The band of the antisymmetric C-H stretch of CH3 bonded to N (2 modes per cell) at the reacting site after the step NMe2* → NMe* + CH3* (earlier: NMe2 is adsorbed alone) on clean (110) surface of molybdenum (lateral cell size 1.1 nm²) was studied in r2SCAN+rVV10 (remark: such values missed their lab check in r2SCAN+rVV10; the product may have lower forms), where its harmonic wavenumber (intensity-weighted mean) equals 3046 cm-1, its anharmonic wavenumber (Morse estimate) equals 2912 cm-1 and its harmonic wavenumber with D in place of H equals 2258 cm-1.
The band of the bend of OH bonded to two Zn (mixed with the bend of OH bonded to Ga; the higher in wavenumber of 2 such; one mode per cell) at the reacting site before the step O-SiH2(NEt2)* + H2O → O-SiH2(OH)* + HNEt2 (earlier: SiH2(NEt2)2 binds at O-H and loses NEt2 as HNEt2) on amorphous InGaZnO4 with 6.9 OH per nm² (1.2 nm² cell) was studied in r2SCAN+rVV10 (remark: such values missed their lab check in r2SCAN+rVV10; one small patch, and a learned potential made the glass), where its harmonic wavenumber equals 883 cm-1 and its harmonic wavenumber with D in place of H equals 657 cm-1.
Within PBEsol, the band of the antisymmetric N-H stretch of hydrogen-bonded NH2 bonded to Ga (one mode per cell) at the reacting site after the step N-H* + SiMe3(NMe2) → N-SiMe3* + HNMe2 on GaN(10-10) passivated with one NH2 group on every outermost Ga and one H atom on every outermost N (lateral cell size 1.0 nm²) (remark: another conformer than in r2SCAN+rVV10; the product may have lower forms) is found to have a harmonic wavenumber of 3436 cm-1.
Within r2SCAN, an Al–H defect pair (Al(Ge)–H(i)) in rutile GeO2 (charge 0, C1 symmetry, local vibrational mode: the 2nd highest of 4, a bend or wag of H across its bond to O) is found to have a harmonic wavenumber of 1266 cm-1, a harmonic wavenumber (D in place of the defect's H) of 922 cm-1 and a harmonic wavenumber (¹⁸O in place of ¹⁶O at an O 0.98 Å from the defect's H) of 1264 cm-1.